First-principles data

[HSE06 on r2SCAN geometries] non-crystalline InGaZnO4, Zn atom (bonded to 4 O; 3.22 Å from the defect) at interstitial H (charge -1; as a hydroxyl; nearest metals Ga at 2.5 Å, Ga at 2.7 Å, In at 2.8 Å, Ga at 3.2 Å and Zn at 3.2 Å) (remark: such values missed their lab check; a learned potential made the glass; it may ionize in a larger cell; metals trap two of the electrons, and in HSE06 such forms are almost never as stable as charge +1; includes a lasting rearrangement of the glass): ⁶⁷Zn quadrupole coupling C_Q (eQV_zz/h) = 35.7 MHz